Computed values

* Ni2MnGe (space group Cmcm): r2SCAN meta-GGA magnetization M 1.1 μB/atom
* Sr2PtAuP2 (space group P-6m2): r2SCAN meta-GGA distance between the nearest gold and phosphorus atoms 2.43 angstrom, distance between the nearest platinum and phosphorus atoms 2.43 angstrom, distance between the nearest strontium and platinum atoms 3.23 angstrom
* Au6CuCa2 (space group P-3m1): r2SCAN meta-GGA CIE 1976 lightness 84, a* value 3, yellowness (b*) 7, colour coordinate C* (CIELAB) 8
* NiSr3Ba (space group I4mm): r2SCAN+rVV10 DOS at the Fermi level 0.65 per eV per atom
* Al3ZnAg3 (space group R3m): r2SCAN meta-GGA reflectance at 450 nm 74 %, reflectance at 550 nm 73 %, reflectance at 633 nm 73 %, reflectance at 650 nm 73 %
* Au2Pd2Ca5 (space group Cmce): r2SCAN meta-GGA Pd 4d electron count per atom (filled states) 9.7, E_F-referenced center of mass of the occupied Pd 4d partial DOS -2.84 eV, Au 5d electron count per atom (filled states) 9.9, E_F-referenced center of mass of the occupied Au 5d partial DOS -4.84 eV
* CaYPdGa (space group F-43m): r2SCAN meta-GGA reflectance at 450 nm 37 %, reflectance at 550 nm 31 %, reflectance at 633 nm 27 %, reflectance at 650 nm 28 %
* GaNb4C2N (space group P-6m2): r2SCAN meta-GGA heat of formation -0.8 eV per atom